Calculated properties

At the WC level, the (111) surface of L12 TaCo3 (Pm-3m) (4.1 Å film) (remark: doubtful: it includes the strain energy of another functional's geometry) shows a surface energy of 2.96 J/m².
According to PBEsol+D3(BJ), Br substituting for S in wurtzite CdS (P63mc) (25% Br) (remark: doubtful) has a net spin moment of the cell of 0.000 μB and a largest spin moment on one atom of 0.000 μB.
At the PBEsol level, manganese sulfide (MnS) (Fm-3m, no. 225) (remark: not the ground state) shows a lattice constant a of 4.950 Å, a density of 4.764 g/cm³, a mean distance to the nearest neighbour of 2.475 Å and a shortest distance between two atoms of 2.475 Å. When it is measured, a = 5.22 Å (α, cF8). When MnS (rock salt, Fm-3m) is measured, the density is 4.0546 g/cm³ (298 K, X-ray density).
At the PBE level, AgCuCl₂ (P3m1, no. 156) shows a lattice constant a of 3.938 Å, a lattice constant c of 6.913 Å, a density of 4.334 g/cm³, a mean distance to the nearest neighbour of 2.392 Å and a shortest distance between two atoms of 2.311 Å.